DFT results

two-atom system of uncharged Te and Cs in free space, most stable electronic state found
functional: scalar-relativistic r²SCAN
highest occupied orbital energy (0.35 Å apart): -2.65 eV
highest occupied orbital energy (0.4 Å apart): -3.64 eV
highest occupied orbital energy (0.45 Å apart): -3.47 eV
highest occupied orbital energy (0.5 Å apart): -6.13 eV
highest occupied orbital energy (0.6 Å apart): -4.99 eV
highest occupied orbital energy (0.7 Å apart): -4.38 eV

two-atom system of uncharged H and Sc in free space, most stable electronic state found
functional: scalar-relativistic r²SCAN
highest occupied orbital energy (0.25 Å apart): -2.63 eV
highest occupied orbital energy (0.3 Å apart): -2.51 eV
highest occupied orbital energy (0.35 Å apart): -2.49 eV
highest occupied orbital energy (0.4 Å apart): -4.10 eV
highest occupied orbital energy (0.45 Å apart): -4.13 eV
highest occupied orbital energy (0.5 Å apart): -4.16 eV